DFT results

With r²SCAN ΔSCF on HSE06 geometries, we obtain for an O atom (bonded to 2 Si at 1.59 to 1.63 Å with an angle of 127°; 1.6 Å from the defect's centre; 2.8 Å into the amorphous SiO2 from the interface at the Si face (0001) of 4H-SiC) at a Si dangling bond (backed by three O) (charge +1; 4.3 Å into the amorphous SiO2 from the interface at the Si face (0001) of 4H-SiC) in a stack of SiO₂ on the basal planes of 4H-SiC (remark: atoms' shifts narrowly missed their lab check; one small model of the interface) an O 1s core-level shift relative to the same atom in the defect-free structure of 1.53 eV. Calculations on N_O in amorphous In-Ga-Zn-O (In:Ga:Zn = 1:1:2) (at an O site originally bonded to Zn at 1.93 Å, Zn at 2.01 Å, In at 2.08 Å, Zn at 2.11 Å, Fermi level at the conduction band minimum, against ½N2 and ½O2) with HISS (remark: a learned potential made the glass; not checked against measurements, and a related check on crystals missed; one site in one model) yield a ΔEf (charge +1) of 6.25 eV and a ΔEf (charge -1) of 3.98 eV.